Simulation summary

Compound  Space group  Case  Theory  Remark  Result
otherwise clean InN(10-10)  -  reaction Al(CH3)2* → AlCH3* + CH3* (decomposition of an adsorbed fragment; the group's CH3 moves to a surface In atom that is three or more bonds from its site, and its Al atom bonds to a surface N atom that is two bonds from its site) at two bonded surface atoms (In-H and N-Al(CH3)2), 1.61 nm² cell  RPBE//r2SCAN+rVV10  r2SCAN+rVV10 missed its lab check on barriers  activation barrier (largest rise from a minimum to a saddle) 0.12 eV; reverse barrier 0.56 eV
hexagonal GaN  -  Be_Ga defect, charge 0, spin 1/2, about C3v symmetry, nucleus: Ga with 4 N at 1.93 to 1.95 Å, 1.94 Å from the atom with the most spin, mean of 3 alike  HSE06  the isotropic part lacks core polarization  principal ⁶⁹Ga hyperfine value (smallest in size) -94.8 MHz; principal ⁶⁹Ga hyperfine value (middle in size) -95.2 MHz; principal ⁶⁹Ga hyperfine value (largest in size) -96.7 MHz
Mn 3-atom cluster supported on TiN(111) with a complete F layer occupying the next layer of N sites  -  most stable structure located, not reacted with the substrate  r2SCAN+rVV10  this method missed its lab check; rests on an intact structure that is metastable against reacting with the surface; an idealized termination  binding energy per atom against isolated adatoms (positive if bound) 0.87 eV; energy to detach one atom as an isolated adatom 1.29 eV; binding energy per atom against free atoms (positive if bound) 1.01 eV
low-cristobalite SiO₂(101) (single-silanol coverage: 4.9 nm⁻²)  -  band of the O-H stretch of hydrogen-bonded OH bonded to Si (the highest in wavenumber of 3 such; one mode per cell) at the reacting site after the step O-H* + Si(nPr)(OMe)3 → O-Si(OMe)3* + C3H8, cell area 1.6 nm²  r2SCAN+rVV10  such values missed their lab check in r2SCAN+rVV10; the product may have lower forms; rough for a hydrogen-bonded group  anharmonic wavenumber (Morse estimate) 3411 cm-1
Rh  Fm3̄m  H-N pair (interstitial H and interstitial N), 108-site cell, pair separation 2.80 Å, 2 common host neighbours, H with 6 and N with 6 Rh neighbours  PBEsol on rescaled r2SCAN geometries  not checked against measurements  binding energy (positive if they attract) -0.036 eV
tantalum-doped P6₃mc ZnO with 1.39% substitution on the zinc sublattice (5.9×10²⁰ dopant atoms/cm³)  -  neutral dopants in a periodic supercell, lattice constants fixed at the undoped r2SCAN values, 3m site symmetry, without SOC  TASK on r2SCAN geometries  not checked against measurements; another form is close in energy, and other methods may prefer it  shift on doping of the lowest level into which the valence band edge splits -0.311 eV; spectral weight of the lowest level into which the valence band edge splits 15 %; shift on doping of the second-lowest level into which the valence band edge splits 0.044 eV; spectral weight of the second-lowest level into which the valence band edge splits 73 %
entrance-channel complex of the gas-phase Nb(CH₃)₃F₂ + Al(CH₃)₃ → Nb(CH₃)₄F + Al(CH₃)₂F exchange reaction  -  multiplicity = 1  ωB97X-D3(BJ)  -  Nb-F distance (bond that the reaction breaks) 1.97 Å; Nb-F Mayer bond order (bond that the reaction breaks) 0.60; Al-C distance (bond that the reaction breaks) 1.98 Å; Al-C Mayer bond order (bond that the reaction breaks) 1.02; Nb-C distance (bond that the reaction forms) 3.69 Å; Nb-C Mayer bond order (bond that the reaction forms) 0.04
Si(100)(2×1) with two H atoms per dimer (one on each Si)  -  etch step (*Si)2SiBr2 + Br2(g) → (*Si)SiBr3 + *SiBr (Br2 breaking the Si-Si back bond; once the site has reacted with 1 HBr), 1.18 nm² surface cell  HSE06-D3(BJ)//r2SCAN+rVV10  its k-points omit Γ, so the gap may be too wide  calculated gap of the thin slab with its surface states (before the step) 2.16 eV; highest occupied level of the slab (before the step, relative to vacuum) -5.67 eV; lowest unoccupied level of the slab (before the step, relative to vacuum) -3.51 eV; calculated gap of the thin slab with its surface states (after the step, with any gaseous product gone) 2.19 eV; highest occupied level of the slab (after the step, with any gaseous product gone, relative to vacuum) -5.95 eV; lowest unoccupied level of the slab (after the step, with any gaseous product gone, relative to vacuum) -3.76 eV
H interstitial in amorphous In-W-O (In:W = 14:1)  -  +1 charge state, OH with O bonded to In×3 (2.16/2.31/2.36 Å), d(H···O) = 2.4 Å to the next O  r2SCAN  a learned potential made the glass; this method's wavenumbers just missed their lab check  harmonic O-H stretch wavenumber 3669 cm-1; O-H bond length 0.970 Å; Bader charge of H 0.58 e
the transition state of the gas-phase abstraction WOF4 + SiCl3 → WOF3 + SiCl3F  -  doublet path  ωB97X-D3(BJ)  -  F-Si Mayer bond order (additional bond between the two reactants) 0.22; total Hirshfeld charge on the first reactant's atoms -0.14 e; net spin population on the first reactant's atoms 0.45
diamond-cubic Ge  Fd3̄m  Ta_Ge defect  HSE06  an unsure finite-size correction; spin-orbit coupling matters here, and is left out; less sure for a partly filled d or f shell; this method missed its lab check  transition level above valence band (0/-1) 0.34 eV; transition level below conduction band (0/-1) 0.41 eV
CH₃CCH on Al-terminated D0₂₃-ZrAl₃(110)  -  -  r2SCAN+rVV10//rev-vdW-DF2  the same calculation in rev-vdW-DF2 missed its lab check  adsorption energy (negative if bound) -2.59 eV; formation energy (against CH4(g) and H2(g)) 2.72 eV